Crystal	Symmetry	Method	Result
Ti4Y3O12	Pnma, no. 62	HSE06	sizes of the largest moments within atomic spheres (Ti) 0.32 μB
IrCuBiO5	Cc, no. 9	HSE06	sizes of the largest moments within atomic spheres (Ir) 0.73 μB; sizes of the largest moments within atomic spheres (Cu) 0.72 μB; sizes of the largest moments within atomic spheres (O) 0.27 μB